Computed values

We ran HISS+SOC on a (010) slab of PbLi$_2$O$_3$ (~14 Å thick, outermost Pb replaced by Sn) and found that its calculated lowest direct band-gap energy E$_{dir}$ is 3.156 eV.

When Bi substituting for Mg in AlB2-type MgB2 (P6/mmm) (1 in 8) is calculated with GGA-PBEsol, the substitution energy is 3.37 eV.

When Zn$_\text{Al}$ (site 9 of 9) in Al$_9$CuAgPt (No. 99) (1-in-36 replacement) is calculated with HSE, the substitution energy is 0.04 eV.

We ran mBEEF on a (100) slab of Pd$_2$SrP$_4$ (No. 139) (slab thickness = 6.9 Å) (remark: doubtful: it includes the strain energy of another functional's geometry) and found that its surface formation energy is 0.44 J/m².

We ran GGA-PBEsol on Cd$_\text{Al}$ in AlGdO$_3$ perovskite (25% Cd substitution) and found that its maximum spin magnetic moment on a single atom is 6.855 Bohr magnetons.

We ran GGA-PBEsol on V6CrFe (P4/mmm) and found that its volume per atom is 12.2 A^3/atom.

When a (10$\bar{1}$0) slab of Sn$_2$HfMg (No. 166) (slab thickness = 8.6 Å) is calculated with r2SCAN+SOC, the density of states N(E) averaged over approximately E$_F$ ± 0.2 eV is 0.395 states/eV per atom.

We ran HSE on neutral O$_\text{i}$ in YLa$_3$Sb$_4$ (No. 65) (supercell size: 32 atoms, reference: pure elements) (remark: doubtful: it includes the strain energy of another functional's geometry) and found that its energy of formation is -2.30 eV.